Calculated properties

When the reaction Ru(C6H6)(chd)* → Ru(cyclo[CCHCHCHCHCH])(chd)* + H* on Ru(0001) precovered with 1.3 C6H6 per nm² (1.59 nm² cell, chd: 1,3-cyclohexadiene) is calculated with rev-vdW-DF2 (remark: the barrier may be too high, as the path starts above the reactants' lowest state), the C-H bond length in the transition state (breaking bond) is 1.49 Å, the magnitude of the TS imaginary frequency with the slab atoms held fixed is 740 cm^-1, the q_ads(TS), net Bader charge is -0.31 e and the ΔZPE‡ (forward) is -0.12 eV.